Calculated properties

## orthorhombic In4AlP4Sb (Imm2), (010) surface plane, film 8.4 angstroms in thickness
LDA results
ionization potential: 4.8 eV

## rhombohedral ZnTe (R-3m), 2D sheet, N = 3 layers
HISS results
ionization potential: 5.8 eV
experimental value: ZnTe (cubic): ionisation energy = 5.76 eV (298 K, photoelectric threshold)

## CaPb2Br6, substitutional tellurium on the bromine site (next to 3 Pb) in a sheet, 1/18 substitution
HISS results
remark: doubtful
ionization potential: 7.3 eV

## hexagonal SrHOBr (P63mc), (11-20) surface plane, film 10.4 angstroms in thickness
r2SCAN results
ionization potential: 6.3 eV

## tetragonal PdAsO4 (I41md), (110) surface plane, film 9.2 angstroms in thickness
r2SCAN+D3(BJ)-ATM results
ionization potential: 7.3 eV

## rhombohedral TaVMo2O11 (R3m), 2D sheet, N = 2 layers
HSE06+D3 results
remark: doubtful
ionization potential: 9.9 eV

## hexagonal YSeF (P63/mmc), (10-10) surface plane, film 3.5 angstroms in thickness
vdW-DF-cx results
ionization potential: 5.5 eV

## rhombohedral Hg2Zn3Se3Te2 (R3m), (11-20) surface plane, film 8.5 angstroms in thickness
PBEsol results
ionization potential: 5.3 eV

## Ag2HgGeSe4 (I-42m), (100) surface, 5.9 Å film
r2SCAN+D3(BJ) results
ionization potential: 5.9 eV

## monoclinic K2ZrF6 (C2/c), (010) surface plane, film 11.4 angstroms in thickness
TM results
ionization potential: 7.1 eV

## LuScS2Br2, substitutional selenium on the bromine site (next to 2 Lu) in a sheet, 1/12 substitution
PBEsol results
ionization potential: 6.5 eV

## tetragonal Al2SbBi (I-42d), (110) surface plane, film 4.4 angstroms in thickness
TASK results
ionization potential: 5.1 eV

## HfSnPtS6 (P312), sheet, 4 layers
HISS results
remark: doubtful: the cell may not be fully relaxed
ionization potential: 7.5 eV

## orthorhombic MoSSe (Pnnm), 2D sheet, N = 2 layers
r2SCAN+rVV10 results
ionization potential: 5.5 eV

## rhombohedral KTaO3 (R-3), (10-11) surface plane, film 13.6 angstroms in thickness
r2SCAN+SOC results
ionization potential: 6.2 eV

## MgLaCuP2 (P3m1), (11-20) surface, 4.1 Å film
r2SCAN results
ionization potential: 3.8 eV

## monoclinic KCl2 (C2/m), (010) surface plane, film 6.5 angstroms in thickness
r2SCAN results
ionization potential: 5.8 eV

## orthorhombic ordered AlP0.5As0.5 (Pca21), (100) surface plane, film 13.6 angstroms in thickness
HSE06 results
ionization potential: 5.9 eV

## orthorhombic MgZn2S2Se (Imm2), (100) surface plane, film 3.9 angstroms in thickness
r2SCAN+D3(BJ) results
ionization potential: 6.4 eV

## tetragonal GaNbO4 (I41md), (110) surface plane, film 4.6 angstroms in thickness
vdW-DF3-opt2 results
ionization potential: 8.2 eV

## LaCN2F (P21/m), (110) surface, 9.4 Å film
HSE06 results
ionization potential: 6.0 eV

## LiBa2CuP2 (P-6m2), (11-20) surface, 6.4 Å film
r2SCAN results
ionization potential: 2.9 eV

## trigonal TlCdInBr6 (P312), (11-20) surface plane, film 3.5 angstroms in thickness
PBEsol results
ionization potential: 7.0 eV

## monoclinic Ga6PAs5 (C2), (100) surface plane, film 11.9 angstroms in thickness
PBEsol results
ionization potential: 5.0 eV

## orthorhombic ordered Cd0.5Zn0.5O (Pna21), (100) surface plane, film 5.9 angstroms in thickness
vdW-DF-cx results
ionization potential: 5.6 eV

## ZnO (Pnma), (100) surface, 19.8 Å film
HSE06 results
ionization potential: 6.8 eV
experimental value: ZnO (P63mc): ionisation energy = 8 eV (approximate)

## Hf2Ti2SnS10, substitutional tellurium on the sulfur site (next to 1 Sn and 2 Ti) in a sheet, 1/30 substitution
r2SCAN+rVV10 results
ionization potential: 6.4 eV

## MgZn2S2Te (Imm2), (100) surface, 10.0 Å film
r2SCAN results
ionization potential: 5.4 eV

## trigonal Ca2MgO3 (P-3m1), (11-20) surface plane, film 8.1 angstroms in thickness
LDA results
ionization potential: 3.7 eV

## trigonal Ag2Cr2TiSe6 (P-31m), (10-10) surface plane, film 10.8 angstroms in thickness
r2SCAN results
ionization potential: 5.3 eV

## rhombohedral As2Te3, 2D sheet, N = 2 layers
PBEsol+D3 results
ionization potential: 4.7 eV

## monoclinic NaAlSe2 (C2/c), (010) surface plane, film 13.2 angstroms in thickness
r2SCAN results
ionization potential: 6.2 eV